Calculated properties

According to HSE06 on r2SCAN geometries, N-site-doped AlN (P63mc, [Se]/([Se]+[N]) = 6.25%, N_Se = 3.0×10²¹ cm⁻³) (periodic array of neutral dopants, at the undoped r2SCAN lattice, no spin-orbit coupling) (remark: not checked against measurements; the structure may be peculiar to so small a cell) has a mean energy of the majority-spin Se p level in the valence band (above the valence band edge) of -0.30 eV, a bottom of the majority-spin Se p level in the valence band (above the valence band edge) of -0.53 eV, a top of the majority-spin Se p level in the valence band (above the valence band edge) of -0.17 eV, a filling of the majority-spin Se p level in the valence band of 100 % and a share on Se of the majority-spin Se p level in the valence band of 30 %.